DFT results

## unsupported (101) nanosheet comprising 8 cationic layers of orthorhombic Pca21-ZrO<sub>2</sub>, c-axis polarization, 4 H<sub>2</sub>O added to each side of the slab, in-plane cell area 37 Å²
LDA on r²SCAN+rVV10 geometries results
remark: not checked against measurements; it may have no barrier to the lower form; some molecules are loosely bound and turn easily; sensitive to the arrangement of H; only metastable
vacuum level step across the film (positive-polarization side minus negative-polarization side): -2.79 eV

## unsupported (011) nanosheet comprising 4 cationic layers of orthorhombic Pca21-HfO<sub>2</sub>, polar axis [001], adsorbed species: OH⁻ (positive face) and H⁺ (negative face), 1 each per 37 Å²
PBEsol on r²SCAN+rVV10 geometries results
remark: not checked against measurements; sensitive to the arrangement of H
vacuum level step across the film (positive-polarization side minus negative-polarization side): 1.04 eV

## unsupported (001) nanosheet comprising 6 cationic layers of orthorhombic Pca21-Hf<sub>0.5</sub>Zr<sub>0.5</sub>O<sub>2</sub>, polar axis along c, alternating Hf/Zr layers, uptake of 2 HF per 26 Å² on each face, face polarity labels taken from the as-cut slab
PBEsol on r²SCAN+rVV10 geometries results
remark: not checked against measurements; the film left that phase as it relaxed, and what it became depends on the search; sensitive to the arrangement of H
vacuum level step across the film (positive-polarization side minus negative-polarization side): 0.00 eV